DFT results

Crystal & Symmetry & System & Functional & Remark & ρλ along the c-axis [10⁻¹⁶ Ω m²] \\
\hline
lanthanum nickel zinc germanide (LaNiZnGe₂) & I4̄m2 & - & r²SCAN & - & 22.80 \\
TaNb2Mo3 & P4/mmm & on the lattice of TaW2Mo3 & r²SCAN & - & 7.221 \\
niobium palladium germanide (NbPdGe) & I4/mmm & - & r²SCAN & - & 24.98 \\
YNbSn intermetallic & P4/nmm & - & r²SCAN & - & 21.52 \\
ScBC & P63/mmc & - & r²SCAN & - & 16.78 \\
TiRuPt intermetallic & P6₃/mmc & - & r²SCAN & - & 9.873 \\
HfNi2Si2 & I4/mmm & - & PBEsol & - & 7.106 \\
yttrium ruthenium palladium silicide (YRuPdSi₂) & I4̄m2 & - & r²SCAN & - & 11.95 \\
iridium silicide (Ir₂Si₃) & P3̄m1 & using the Co₂Si₃ cell parameters & PBEsol & - & 18.97 \\
hcp Rh & - & - & r²SCAN & - & 2.696 \\
Pt₄BP & P4/mmm & - & PBEsol & - & 7.659 \\
BaAl2PtSi & I4mm & - & r²SCAN & - & 27.45 \\
LaAgZnGa₂ intermetallic & I4̄m2 & - & r²SCAN & - & 11.46 \\
SrAg₂Zn₂ intermetallic & I4/mmm & - & r²SCAN & - & 14.22 \\
MoRh5 & P-62m & on the lattice of MoPd5 & r²SCAN & - & 5.203 \\
PtCu & P4mm & - & PBEsol & - & 13.89 \\
Pt₂CuAl₂ intermetallic & P3m1 & using the Ni₂CuAl₂ cell parameters & PBEsol & - & 15.15 \\
NiMgGe & P4/nmm & - & r²SCAN & - & 11.53 \\
NbWMo₄ intermetallic & P3m1 & - & r²SCAN & - & 7.401 \\
BaAlGaSn₂ intermetallic & I4̄m2 & - & r²SCAN & - & 20.32 \\
hcp Ag & P6₃/mmc & - & r²SCAN & - & 8.781 \\
MgMoRh₂ intermetallic & P4/mmm & - & r²SCAN & - & 6.937 \\
Zr2Au & I4/mcm & - & PBEsol & - & 7.960 \\
ScPt₂Zn intermetallic & P4/mmm & - & r²SCAN & doubtful & 51.61 \\